Relaxed structures from a DFT study of the aqueous equilibrium [In(C3H4N2)2(H2O)4]³⁺ ⇌ [In(C3H4N2)2(OH)(H2O)3]²⁺ + H⁺; ligand, in any protonation state: imidazole

They can include metastable forms and fragments. Learned potentials proposed many of the starting structures.

A dissolved species (6 C, 15 H, 1 In, 4 N and 4 O atoms, charge +2, singlet), relaxed in B3LYP-D4 in a continuum of water:
30
pbc="F F F"
In -0.69 0.916 -0.356
C 3.549 -0.128 -0.883
C 2.43 0.075 -0.118
N 1.387 0.428 -0.954
C 1.861 0.441 -2.197
N 3.163 0.108 -2.185
H 4.565 -0.413 -0.623
H 2.301 -0.009 0.957
H 1.298 0.679 -3.097
C -0.482 -2.874 1.801
C -0.285 -2.076 0.705
N -0.76 -0.809 0.997
C -1.234 -0.838 2.241
N -1.078 -2.071 2.75
H -0.255 -3.92 1.987
H 0.16 -2.315 -0.257
H -1.679 -0.004 2.778
O -1.538 -0.478 -1.983
O -2.827 1.324 0.44
O 0.089 2.141 1.432
O -1.028 2.583 -1.527
H -3.275 2.031 -0.054
H -2.215 -1.112 -1.692
H -0.201 2.848 -1.956
H 0.205 3.08 1.21
H -1.359 -2.358 3.687
H 3.761 0.046 -3.008
H -1.94 0.013 -2.72
H -0.49 2.13 2.214
H -3.432 0.563 0.413

A dissolved species (6 C, 13 H, 1 In, 4 N and 3 O atoms, charge +2, singlet), relaxed in B3LYP-D4 in a continuum of water:
27
pbc="F F F"
In -1.13 0.364 -0.118
C 0.598 -3.211 1.624
C 0.431 -2.317 0.601
N -0.467 -1.348 1.017
C -0.834 -1.648 2.263
N -0.207 -2.767 2.651
H 1.207 -4.106 1.712
H 0.882 -2.296 -0.387
H -1.53 -1.084 2.881
C 1.921 2.976 -1.745
C 0.714 2.745 -1.143
N 0.557 1.376 -1.001
C 1.644 0.791 -1.504
N 2.482 1.734 -1.959
H 2.422 3.895 -2.035
H -0.043 3.449 -0.806
H 1.836 -0.278 -1.543
O -3.053 1.011 -0.247
O -1.189 -1 -1.963
O -0.903 1.743 1.693
H -1.873 -1.692 -1.938
H -1.627 1.682 2.339
H -3.5 0.545 -0.97
H 3.387 1.552 -2.39
H -0.315 -3.212 3.563
H -1.326 -0.525 -2.8
H -0.085 1.621 2.205

A dissolved species (6 C, 17 H, 1 In, 4 N and 5 O atoms, charge +2, singlet), relaxed in B3LYP-D4 in a continuum of water:
33
pbc="F F F"
In 0.155 -0.032 -1.03
C 2.663 0.784 2.555
C 1.488 0.43 1.942
N 1.677 0.462 0.574
C 2.936 0.826 0.36
N 3.558 1.029 1.537
H 2.936 0.882 3.602
H 0.535 0.157 2.385
H 3.412 0.948 -0.611
C -2.687 -1.37 1.985
C -1.681 -1.584 1.081
N -1.389 -0.381 0.462
C -2.198 0.541 0.98
N -2.992 -0.029 1.9
H -3.203 -2.04 2.667
H -1.152 -2.5 0.834
H -2.223 1.594 0.714
O 1.16 -2.122 -0.515
O -0.984 -1.9 -2.167
O -1.708 0.92 -2.356
O -0.062 2.326 -0.73
O 1.33 0.113 -2.71
H -0.803 -1.854 -3.12
H 0.783 2.805 -0.71
H 1.278 1.015 -3.062
H -2.579 0.557 -2.126
H 2.131 -2.103 -0.526
H -1.95 -1.843 -2.096
H 4.53 1.314 1.649
H -3.703 0.46 2.443
H 0.899 -2.806 -1.152
H -1.585 0.693 -3.292
H -0.571 2.707 -1.464

A dissolved species (6 C, 15 H, 1 In, 4 N and 4 O atoms, charge +2, singlet), relaxed in B3LYP-D4 in a continuum of water:
30
pbc="F F F"
In -0.238 -0.917 -0.404
C -2.774 1.869 1.815
C -2.16 0.662 1.606
N -1.464 0.725 0.412
C -1.649 1.943 -0.092
N -2.436 2.654 0.733
H -3.408 2.233 2.619
H -2.167 -0.236 2.218
H -1.235 2.321 -1.022
C 3.154 1.039 1.556
C 1.831 0.929 1.22
N 1.676 -0.179 0.406
C 2.878 -0.729 0.253
N 3.789 -0.015 0.935
H 3.69 1.758 2.169
H 0.99 1.557 1.502
H 3.107 -1.617 -0.331
O 0.883 -2.402 -1.754
O -2.032 -1.447 -1.749
O -0.572 -2.417 0.984
O 0.181 0.447 -2.203
H 1.105 0.437 -2.505
H -1.398 -2.882 0.787
H 0.747 -2.274 -2.708
H -1.959 -2.32 -2.173
H -2.731 3.617 0.577
H -0.357 0.255 -2.989
H 4.785 -0.225 0.98
H -2.879 -1.46 -1.271
H 0.642 -3.327 -1.575

A dissolved species with 12 outer waters (6 C, 39 H, 1 In, 4 N and 16 O atoms, charge +2, singlet), relaxed in B3LYP-D4 in a continuum of water:
66
pbc="F F F"
In 0.284 -0.345 -0.394
C 4.492 -1.382 -1.162
C 3.433 -1.119 -0.329
N 2.327 -0.837 -1.107
C 2.709 -0.928 -2.379
N 4.01 -1.256 -2.446
H 5.526 -1.643 -0.956
H 3.388 -1.115 0.757
H 2.073 -0.767 -3.247
C 0.644 -3.949 2.074
C 0.796 -3.246 0.907
N 0.342 -1.957 1.113
C -0.073 -1.885 2.376
N 0.096 -3.071 2.982
H 0.876 -4.979 2.333
H 1.193 -3.568 -0.052
H -0.489 -1.004 2.86
O -0.595 -1.858 -1.819
O -1.744 0.155 0.497
O 1.123 1.114 1.061
O -0.08 1.158 -1.856
H -1.979 1.06 0.197
H -1.276 -2.451 -1.392
H 0.726 1.654 -2.063
H 1.369 1.972 0.617
H -0.142 -3.282 3.97
H 4.553 -1.39 -3.32
H -1.048 -1.387 -2.56
H 0.507 1.366 1.814
H -2.518 -0.399 0.22
O -3.983 -1.065 -0.426
H -4.764 -0.963 0.139
H -4.083 -0.402 -1.158
O -3.893 0.872 -2.344
H -3.156 0.55 -2.924
H -4.636 1.059 -2.937
O 1.777 3.406 -0.173
H 2.314 3.992 0.381
H 0.984 3.944 -0.426
O -0.468 4.839 -0.881
H -1.163 4.152 -0.988
H -0.374 5.242 -1.758
O 5.545 -1.638 -4.792
H 5.549 -0.87 -5.386
H 5.237 -2.372 -5.347
O -2.455 -3.344 -0.605
H -3.099 -2.608 -0.485
H -2.121 -3.538 0.285
O -2.323 3.434 1.727
H -2.29 3.149 0.786
H -3.233 3.258 2.01
O -1.642 -0.039 -3.568
H -1.419 0.032 -4.508
H -0.976 0.522 -3.064
O -0.513 -3.72 5.665
H -1.446 -3.597 5.903
H -0.025 -3.189 6.314
O -0.487 1.828 3.028
H 0.011 2.406 3.65
H -1.164 2.411 2.607
O -2.077 2.569 -0.922
H -1.282 2.092 -1.322
H -2.844 2.234 -1.43
O 0.965 3.409 4.811
H 1.184 4.277 4.436
H 1.827 3.007 5.006

A dissolved species with 12 outer waters (6 C, 41 H, 1 In, 4 N and 17 O atoms, charge +2, singlet), relaxed in B3LYP-D4 in a continuum of water:
69
pbc="F F F"
In 0.254 -0.105 0.239
C 3.099 -1.841 -2.761
C 2.312 -0.834 -2.262
N 1.672 -1.289 -1.125
C 2.062 -2.544 -0.937
N 2.924 -2.907 -1.907
H 3.754 -1.892 -3.626
H 2.164 0.174 -2.638
H 1.748 -3.2 -0.129
C -1.557 -3.671 1.969
C -0.903 -2.471 2.069
N -0.768 -1.945 0.798
C -1.326 -2.812 -0.048
N -1.811 -3.863 0.629
H -1.858 -4.393 2.724
H -0.529 -1.954 2.947
H -1.384 -2.698 -1.127
O -0.852 -0.253 -1.925
O -1.86 0.991 0.277
O -0.09 0.555 2.484
O 1.091 1.759 -0.158
H -2.055 1.444 -0.578
H -1.221 0.607 -2.232
H 1.968 1.708 -0.585
H 0.269 1.465 2.581
H -2.284 -4.686 0.197
H 3.366 -3.821 -1.989
H -0.283 -0.571 -2.642
H -1.011 0.566 2.855
H -2.029 1.688 0.959
O 2.106 -0.725 1.606
H 1.952 -0.337 2.481
H 2.951 -0.321 1.266
O -0.693 4.836 1.386
H -0.638 5.717 1.786
H 0.06 4.31 1.761
O -2.625 3.017 1.974
H -1.992 3.763 1.814
H -3.485 3.332 1.655
O -1.186 -6.584 -2.63
H -1.368 -6.063 -3.428
H -1.18 -7.504 -2.938
O -3.873 -0.615 1.361
H -3.171 -0.184 0.824
H -3.701 -1.566 1.289
O -2.605 0.675 3.514
H -3.117 0.125 2.878
H -2.711 1.585 3.165
O -0.044 3.883 -1.205
H -0.353 4.375 -0.415
H 0.359 3.046 -0.815
O 2.565 4.687 -1.712
H 1.607 4.509 -1.544
H 2.818 5.351 -1.053
O -1.953 2.221 -2.166
H -2.711 2.604 -2.631
H -1.342 2.966 -1.925
O 4.349 0.329 0.56
H 4.979 0.708 1.19
H 4.135 1.059 -0.066
O 1.137 3.012 2.146
H 1.247 2.575 1.245
H 2.028 3.174 2.486
O 3.666 2.21 -1.346
H 3.774 1.853 -2.24
H 3.338 3.137 -1.466
O -2.959 -6.1 -0.574
H -3.846 -5.966 -0.942
H -2.383 -6.299 -1.351
